1. gaseous SiHFI2, name: fluorodiiodosilane: ωB97M-V without VV10//ωB97X-D3(BJ) electric dipole moment 0.94 D
2. TaSi2 (tantalum disilicide) [P6_222], vacancy-mediated migration of Ni, Ta-substitutional, in a pair with V_Ta, rich limits at Δμi = 0 or zero vacancy formation energy, whichever is reached first, without other compounds: PBEsol on r2SCAN geometries (remark: the same calculation in r2SCAN missed its lab check; an upper bound; diffusion in real samples may be far faster) diffusion activation energy at the equilibrium vacancy concentration under Ta-rich conditions 8.40 eV, diffusion activation energy at the equilibrium vacancy concentration under Si-rich conditions 6.65 eV
3. isolated neutral Si–Cu atom pair, lowest-energy electronic solution found, vs. two non-interacting atoms: scalar-relativistic PBE0 (remark: not checked against measurements) interaction energy ΔE_int at 0.5 Å 788.7 eV, interaction energy ΔE_int at 0.6 Å 457.7 eV, interaction energy ΔE_int at 0.7 Å 268.8 eV, interaction energy ΔE_int at 0.8 Å 153.8 eV, interaction energy ΔE_int at 0.9 Å 89.88 eV, interaction energy ΔE_int at 1 Å 54.16 eV
4. the reaction SiF3N(CH3)2* → N(CH3)2* + SiF3* on Si-terminated hexagonal MoSi2(10-11): harmonic transition-state theory on optB88-vdW//rev-vdW-DF2 (remark: the same calculation in rev-vdW-DF2 missed its lab check on barriers; the saddle is mainly another motion than the bond's breaking) log10(k1/s⁻¹), forward step, T = 200 °C 4.4, log10(k1/s⁻¹), forward step, T = 300 °C 5.5, log10(k1/s⁻¹), forward step, T = 400 °C 6.3, lg(k_rev/s⁻¹) at 300 °C, site-normalised, unit coverages 3.1, log10 of the fraction of gas-phase collisions with the surface that lead to reaction at 300 °C -6.2
5. the Σ5 (310)[001] symmetric tilt grain boundary in fcc Au: PBEsol with spin–orbit coupling + Landauer transport (remark: the same calculation in r2SCAN missed its lab check) AR 0.265 fΩ m², R̄ 19.0 %, conductance per area from the Landauer formula 0.7192 ×10¹⁵ S/m²
6. encounter complex for gas-phase conversion of Ga(CH3)3 and AlI3 into Ga(CH3)2I and Al(CH3)I2 by ligand exchange, S = 0: PBE0-D3(BJ)//ωB97X-D3(BJ) (remark: not checked against measurements) 298 K enthalpy referenced to the isolated reactants -46.0 kJ/mol
7. beta-trisilicon tetranitride [P6_3/m], P replacing N (PN), charge +2, C3 symmetry, atom: the defect's P, with 1 N and 3 Si as neighbours: PBEsol at r2SCAN's lattice Einstein wavenumber ν̃_E in the stiffest direction with the remaining atoms held fixed 495 cm⁻¹
8. the gas-phase dissociative electron attachment e⁻ + CHF2Cl → CHFCl + F⁻: ωB97M-V//ωB97X-D3(BJ) (remark: not checked against measurements) thermodynamic threshold (T = 0 K) 1.74 eV
9. amorphous SiO2 with 4.1 OH per nm², reaction O-H* + Ru(PhEt)(Et-chd) → O-Ru(PhEt)(Et-chd·H)* (Ru(PhEt)(Et-chd) = (1-ethyl-1,4-cyclohexadiene)(ethylbenzene)ruthenium) at a full inhibitor layer of (dimethylamino)trimethylsilane (bound by SiMe3(NMe2) + H* → SiC3H9* + C2H7N; 2.8 per nm²), less one molecule per cell,, 1.45 nm² cell, gas at 10 Pa: transition-state theory on ωB97M-V//r2SCAN+rVV10 (remark: not checked against measurements; an unconfirmed saddle; one patch of a glass that a learned potential made; the product can fall back, so it assumes a further step that takes 1 s; the slab has a lower form; with estimated vibrations) log10 of the net rate per site in s⁻¹ at 150 °C, ignoring competing reactions -14.1, log10 of the net rate per site in s⁻¹ at 250 °C, ignoring competing reactions -14.6, log10 of the net rate per site in s⁻¹ at 350 °C, ignoring competing reactions -14.9
10. substitutionally doped 2H-MoS2 (P63/mmc, As on S, site fraction 6.25%, N_As = 2.3×10²¹ cm⁻³), layered bulk, periodic dopants (q = 0), undoped r2SCAN+rVV10 cell, w/o SOC: TASK on r2SCAN+rVV10 geometries (remark: the same calculation in HSE06 missed its lab check) m*_opt along c (rigid-band model of the undoped host at the same hole density) 1.17 m0, optical mass m*_opt normal to c (undoped host, rigid bands, same hole concentration) 0.853 m0
11. bare W(110) slab, (cyclopentadienyl)tris(dimethylamido)hafnium adsorbed on a full inhibitor layer of aniline (bound by aniline → C6H6N* + ½ H2; 2.0 per nm²), less one molecule per cell,, supercell area of 1.48 nm²: optB88-vdW//r2SCAN+rVV10 (remark: not checked against measurements) non-dissociative adsorption energy (negative if bound) -1.92 eV
12. clean Si(001)-(2×1) surface, reaction BH3(g) → BH2* + H* (dissociative adsorption; BH2 goes to the Ge atom and H to the Si atom) at neighbouring atoms of two dimers in one row (bare Si and bare Ge), surface supercell of 2.36 nm²: HSE06-D3(BJ)//r2SCAN+rVV10 (remark: r2SCAN+rVV10 missed its lab check on barriers; a higher saddle may lie on the way; the saddle covers only a later part of the step) barrier height referenced to the adsorbed state 1.15 eV, transition-state energy relative to the separated reactants -0.99 eV, energy barrier of the reverse step 0.34 eV
13. NO adsorbed on Ru(10-15), A = 1.35 nm²: rev-vdW-DF2 eΦ at an adsorbate coverage of 0.7 per nm² 4.94 eV, Δq_Bader per adsorbate (mean, negative for electron gain) at 0.7 nm⁻² -1.08 e, eΦ at an adsorbate coverage of 3.0 per nm² 5.49 eV, Δq_Bader per adsorbate (mean, negative for electron gain) at 3.0 nm⁻² -0.78 e, eΦ at an adsorbate coverage of 4.4 per nm² 5.68 eV, Δq_Bader per adsorbate (mean, negative for electron gain) at 4.4 nm⁻² -0.64 e
14. wurtzite gallium(III) nitride [P6_3mc], diffusion of interstitial P, path: the lowest for long-range travel within one plane, charge +3: DFT (r2SCAN) (remark: a rival form or path lies close; not checked against measurements) diffusion barrier at -1.5% volume change under isotropic (hydrostatic) strain 1.077 eV, migration energy at +2% biaxial strain in the (001) plane 0.541 eV
15. SiI2OC(CH3)(CHC(CH3)(O))_ad → acac_ad + SiI2_ad on RuSi(110) (CsCl prototype, Ru/Si termination), acac: acetylacetonate: harmonic transition-state theory on rev-vdW-DF2 (remark: this method missed its lab check on barriers) log10(k1/s⁻¹), forward step, T = 200 °C 1.6, log10(k1/s⁻¹), forward step, T = 300 °C 3.5, log10(k1/s⁻¹), forward step, T = 400 °C 4.8, lg(k_rev/s⁻¹) at 300 °C, site-normalised, unit coverages 9.4
16. Rh deposition on an Rh(211) substrate by thermal ALD with sequential exposures to Rh(CH2CHCH2)(CO)2 and then N2H4, doses: 10 Pa for 2 s then 100 Pa for 10 s, with 5 s purges: a mean-field microkinetic model on RPBE//rev-vdW-DF2 (worse than guessing on published processes) (remark: this model missed its lab check; every site acts as a step edge in the model; the precursor already loosens a ligand as it lands; the model has no sink for the precursor's carbon, so any that stays limits growth) minimum temperature of the ALD window, scanned from 50 to 400 °C 275 °C